Calculated properties

[RPBE] TiNbCo4 [F-43m], Sn substituting for Nb, 1 in 4 (remark: doubtful: it includes the strain energy of another functional's geometry): substitution energy = 0.44 eV
[PBE0@PBE] alpha-Al2O3(0001) slab [R-3c], film thickness 4.4 Å: calculated band gap = 5.78 eV; vs measured: bulk Al2O3 (α (corundum), R-3c): band gap = 9.0 eV (approximate value)